compound & case & functional & remark & imaginary vibrational frequency of F in the fixed host (lowest of three modes) [cm⁻¹] & vibrational frequency of F in the fixed host (middle of three modes) [cm⁻¹] & vibrational frequency of F in the fixed host (highest of three modes) [cm⁻¹] \\
\hline
additional F atom in a-W$_{2}$C & in one cell, at the highest saddle of the easiest endless path, with nearby atoms W 2.13, W 2.18, W 2.24, C 2.26, C 2.40, W 2.48, W 2.65, W 2.72 Å away & r2SCAN & a learned potential made the glass & 144 & 299 & 450 \\